DFT results

MgZrN$_{2}$ (magnesium zirconium nitride) (I4$_{1}$/amd, tetragonal) by r²SCAN+rVV10 => heat of formation -1.7 eV/atom
Li-Ba-Zn compound Li$_{4}$BaZn$_{4}$ (P$\bar{3}$m1, trigonal) by DFT (PBEsol) => heat of formation -0.1 eV/atom
LiPdH (P4/mmm) by DFT (r2SCAN) => heat of formation -0.4 eV/atom
LaRh6Be4 (P-6m2) by DFT (r2SCAN) => heat of formation -0.4 eV/atom